First-principles data

* orthorhombic NiHg3 (Fmmm, no. 69): r2SCAN meta-GGA density 12.90 g/cm³, energy above competing phases 46 meV/atom, cohesive energy 1.47 eV/atom, states at Fermi level 0.35 per eV per atom
* tetragonal LaFe4P2 (P4_2/mnm, no. 136): r2SCAN meta-GGA density 6.74 g/cm³, energy above competing phases 110 meV/atom, cohesive energy 4.76 eV/atom, states at Fermi level 0.49 per eV per atom
* NiAs-type PtPb: DFT-LDA density 15.65 g/cm³, states at Fermi level 0.48 per eV per atom
* rhombohedral Ni4Ga2Ge5 (R-3m, no. 166): r2SCAN meta-GGA density 7.64 g/cm³, energy above competing phases 58 meV/atom, cohesive energy 4.16 eV/atom, states at Fermi level 0.34 per eV per atom